Simulation summary

[r2SCAN with spin-orbit coupling] Bi2PoTe2 (space group P-3m1): signed inversion gap at the r2SCAN level (positive if normal, negative if inverted) = -0.26 eV
[r2SCAN with spin-orbit coupling] KZnSb (space group P-6m2): signed inversion gap at the r2SCAN level (positive if normal, negative if inverted) = 0.89 eV
[r2SCAN with spin-orbit coupling] tetradymite-type Bi2Te2Se: signed inversion gap at the r2SCAN level (positive if normal, negative if inverted) = -0.38 eV
[r2SCAN with spin-orbit coupling] ZrAsTe (space group Immm): signed inversion gap at the r2SCAN level (positive if normal, negative if inverted) = -1.78 eV
[r2SCAN with spin-orbit coupling] AuGaTe2 (space group I-42d): signed inversion gap at the r2SCAN level (positive if normal, negative if inverted) = -0.36 eV
[r2SCAN with spin-orbit coupling] BaAgBi (space group P63/mmc): signed inversion gap at the r2SCAN level (positive if normal, negative if inverted) = -0.62 eV
[r2SCAN with spin-orbit coupling] PbPo (space group Fm-3m): signed inversion gap at the r2SCAN level (positive if normal, negative if inverted) = -0.46 eV
[r2SCAN with spin-orbit coupling] BiPoI (space group P-3m1): signed inversion gap at the r2SCAN level (positive if normal, negative if inverted) = -0.28 eV
[r2SCAN with spin-orbit coupling] La2SbN (space group P4/nmm): signed inversion gap at the r2SCAN level (positive if normal, negative if inverted) = -0.13 eV
[r2SCAN with spin-orbit coupling] BiInSe2 (space group P4/mmm): signed inversion gap at the r2SCAN level (positive if normal, negative if inverted) = -4.07 eV
[r2SCAN with spin-orbit coupling] SnTe (space group R-3m): signed inversion gap at the r2SCAN level (positive if normal, negative if inverted) = 0.16 eV
[r2SCAN with spin-orbit coupling] Lu2SiI2 (space group R-3m): signed inversion gap at the r2SCAN level (positive if normal, negative if inverted) = 0.68 eV
[r2SCAN with spin-orbit coupling] Na2CdSn (space group P6_3/mmc): signed inversion gap at the r2SCAN level (positive if normal, negative if inverted) = -0.03 eV
[r2SCAN with spin-orbit coupling] PbSnS2 (space group P4/mmm): signed inversion gap at the r2SCAN level (positive if normal, negative if inverted) = -0.74 eV
[r2SCAN with spin-orbit coupling] LiBiSe2 (space group I4_1/amd): signed inversion gap at the r2SCAN level (positive if normal, negative if inverted) = 0.31 eV
[r2SCAN with spin-orbit coupling] Rb4HgP2 (space group R-3m): signed inversion gap at the r2SCAN level (positive if normal, negative if inverted) = 1.24 eV
[r2SCAN with spin-orbit coupling] AuTe2Cl (space group Cmcm): signed inversion gap at the r2SCAN level (positive if normal, negative if inverted) = -0.21 eV
[r2SCAN with spin-orbit coupling] In3SbSe2 (space group P3m1): signed inversion gap at the r2SCAN level (positive if normal, negative if inverted) = -0.36 eV
[r2SCAN with spin-orbit coupling] Sb2PoSe2 (space group R-3m): signed inversion gap at the r2SCAN level (positive if normal, negative if inverted) = 0.13 eV
[r2SCAN with spin-orbit coupling] β-In2Se3 (space group R-3m): signed inversion gap at the r2SCAN level (positive if normal, negative if inverted) = 0.66 eV
[r2SCAN with spin-orbit coupling] PbSn2 (space group I4_1/amd): signed inversion gap at the r2SCAN level (positive if normal, negative if inverted) = -2.27 eV
[r2SCAN with spin-orbit coupling] As2TeI (space group R-3m): signed inversion gap at the r2SCAN level (positive if normal, negative if inverted) = -0.37 eV
[r2SCAN with spin-orbit coupling] Bi2HgTe4 (space group R-3m): signed inversion gap at the r2SCAN level (positive if normal, negative if inverted) = -0.11 eV
[r2SCAN with spin-orbit coupling] KAg2P (space group P4/nmm): signed inversion gap at the r2SCAN level (positive if normal, negative if inverted) = 0.86 eV